First-principles data

compound & space group & system & functional & remark & work function φ [eV] \\
\hline
Ni₃Ru₄ & C2/m & (100) surface plane, 8.5 Å thick film & PBEsol & - & 4.73 \\
PtY₂ & Pnma & (001) surface plane, 13.1 Å thick film & r2SCAN+D3(BJ)-ATM & - & 2.82 \\
BaPtAl2 & R3m & (11-20) surface, 4.4 Å film & HSE06 & - & 3.12 \\
MoWC & Pca2₁ & (100) surface plane, 6.0 Å thick film & BLYP & - & 4.04 \\
Cr₂W₃ & P4/mmm & (001) surface plane, 7.6 Å thick film & HSE06 & - & 4.36 \\
Au₃Pd₈ & C2/m & (100) surface plane, 8.5 Å thick film & PBEsol & - & 5.13 \\
Sn₂TaSSe₅ & Cm & 2D form, 1L & HSE06+D3(BJ) & doubtful & 5.31 \\
fully lithiated graphite (LiC₆) & - & (101̄0) surface plane, 3.7 Å thick film & r2SCAN & - & 6.39 \\